First-principles data

* isolated neutral F–Cr atom pair, lowest electronic state found, relative to the separate atoms: scalar-relativistic MP2 (remark: not checked against measurements) interaction energy (1 Å apart) 28.62 eV, interaction energy (1.1 Å apart) 16.14 eV, interaction energy (1.2 Å apart) 7.586 eV, interaction energy (1.3 Å apart) 2.122 eV, interaction energy (1.4 Å apart) -1.220 eV, interaction energy (1.5 Å apart) -3.134 eV